{"compound": "ZrWMo2S8", "space_group": "P-6m2", "method": "MS-B86bl", "density of states within about 0.4 eV of the Fermi level [states/eV per atom]": 0.133}
{"compound": "Ta2Ru", "space_group": "P-3m1", "method": "LDA", "remark": "doubtful: it includes the strain energy of another functional's geometry", "formation energy [eV per atom]": -0.27}
{"compound": "C18H10F3NO6S4", "space_group": "P-1", "system": "at 3 GPa", "method": "M06-HF", "computed band gap [eV]": 6.60}
{"compound": "wolframite-type MgWO₄", "space_group": "P2/c, No. 13", "system": "-0.5% uniaxial strain along [010]", "method": "PBEsol", "energy relative to the unstrained cell [meV/atom]": 0.201, "uniaxial stress, positive in tension [GPa]": -0.827}
{"compound": "LiPt4PdSb", "space_group": "P4/mmm", "method": "HSE06", "density of states within about 0.2 eV of the Fermi level [states/eV per atom]": 0.374}
{"compound": "Pb1 S1 Se3 Zn3", "space_group": "P3m1, No. 156", "method": "HSE06", "volume [Å³ per atom]": 25.4}
{"compound": "Al5 Fe4 Ir1", "space_group": "P4/mmm, No. 123", "system": "-1.6% biaxial strain in the (001) plane", "method": "PET-OMat-S (machine-learned potential)", "volume [Å³ per atom]": 12.1}
{"compound": "ordered Cs₀.₅Rb₀.₅BrI₂", "space_group": "R-3m, No. 166", "method": "r2SCAN+rVV10", "hole mass (harmonic mean over directions) [m_e]": 1.556}